DFT-PBEsol gives WN (space group P63mc) an a-axis lattice constant of 2.887 Å, a lattice parameter c of 6.411 Å, a ρ_calc of 14.20 g/cc, a ⟨d_NN⟩ of 1.989 Å and a minimum interatomic distance of 1.989 Å. In experiments on WN (hexagonal, P-6m2), the density is 15940 kg/m³, or 15.94 g/cm³.

DFT-PBEsol predicts that a silicon-on-indium substitution (site 4 of 6) in In6AlP3Sb4 (space group Cm) (1 in every 18 substituted) has an a-axis lattice constant of 7.551 Å, a b of 4.383 Å, a lattice parameter c of 25.03 Å, an average of the 4 shortest interatomic distances from the doping site of 2.431 Å and a volume change per atom of -0.931 %.